## Zn3Au4Zr in P4/mmm
PET-OMAD-S (machine-learned potential) results
bulk modulus: 130 GPa

## PdRuTi4 in P4/mmm
GGA-PBEsol results
bulk modulus: 167 GPa

## NaHSe in P21/m
AM05 results
bulk modulus: 18 GPa

## AlGa2P2As in P-3m1
r²SCAN results
bulk modulus: 95 GPa

## Sn2ReZrS8 in C2/m
PET-MAD-S 1.6 (machine-learned potential) results
bulk modulus: 42 GPa

## B2AsP in Cm
PET-OMAD-S (machine-learned potential) results
bulk modulus: 151 GPa

## Al8NiTi2 in P4/mmm
EAM (force field) results
bulk modulus: 65 GPa

## CdZn2Ge3As6 in C2
PET-MAD-S 1.6 (machine-learned potential) results
bulk modulus: 63 GPa

## Zn4AsPN6 in Cm
PET-OMAD-S (machine-learned potential) results
bulk modulus: 172 GPa

## HfLiCsBr4Cl2 in C2
PET-MAD-S 1.6 (machine-learned potential) results
bulk modulus: 13 GPa

## Pb3MgSe3Te in R3m
GGA-PBEsol results
bulk modulus: 28 GPa

## Rb4H2O2BrCl in Pm
SevenNet-l3i5 (machine-learned potential) results
bulk modulus: 11 GPa

## SnNiPd in P4/nmm
HISS results
remark: doubtful: the cell is unstable against strain in DFT
bulk modulus: 152 GPa

## AuSb in P21/m
GGA-PBEsol results
bulk modulus: 104 GPa

## In3P2As in C2/m
GGA-PBEsol results
bulk modulus: 56 GPa

## Ag2LiSbS4 in I-4
PET-OMat-S (machine-learned potential) results
bulk modulus: 39 GPa

## Mg2GeSiAs4 in I-42m
GGA-PBEsol results
bulk modulus: 59 GPa

## AuCl in I41/amd
GGA-PBEsol results
bulk modulus: 18 GPa

## PbGe3Si in Imm2
PET-OMAD-S (machine-learned potential) results
bulk modulus: 55 GPa

## 2H-YCuO2 in P63/mmc
GGA-PBEsol results
bulk modulus: 127 GPa

## ZrGeO4 in Cmmm
GGA-PBEsol results
bulk modulus: 223 GPa
experiment: ZrGeO4 (I41/a): bulk modulus 238 GPa

## RuMoNb2 in P4/mmm
r²SCAN results
bulk modulus: 241 GPa

## Al3TaCo2 in Cmmm
PET-OMat-S (machine-learned potential) results
bulk modulus: 146 GPa

## Sn6S2Se3Te in P2/m
GGA-PBEsol results
bulk modulus: 56 GPa

## GaIn2K3O6 in C2/m
GGA-PBEsol results
bulk modulus: 103 GPa

## Bi3Cd4Cs in P4/mmm
GGA-PBEsol results
bulk modulus: 26 GPa

## PtSnHfSe6 in Cm
rVV10 results
bulk modulus: 36 GPa

## Al5NiCo in Cm
EAM (force field) results
bulk modulus: 87 GPa

## Mg4N2BrI in R-3m
PET-MAD-S 1.6 (machine-learned potential) results
bulk modulus: 73 GPa

## AuNi2Sn in P4/mmm
HSE06 results
bulk modulus: 163 GPa

## PtTa5 in Cmmm
GGA-PBEsol results
bulk modulus: 228 GPa

## La2Ag3Ga in Cm
GGA-PBEsol results
bulk modulus: 70 GPa